Calculated properties

CoRuV₆ [Pm3̄] by PBEsol => E_form -0.2 eV per atom
NaORb [R3̄m] by LDA (remark: doubtful: it includes the strain energy of another functional's geometry) => E_form -1.3 eV per atom